Calculated properties

At the PBE+D3(BJ) level, CdGeS2 (#140) (ε_[001] = +0.75%, uniaxial) shows a cell length a of 8.270 Å, a unit-cell parameter c of 5.879 Å, a mass density of 4.116 g/cm^3, a mean distance to the closest neighbouring atom of 2.449 Å, a shortest center-to-vertex distance in the Cd coordination polyhedron of 2.939 Å and a distance from Cd to its farthest first-shell neighbor of 2.939 Å.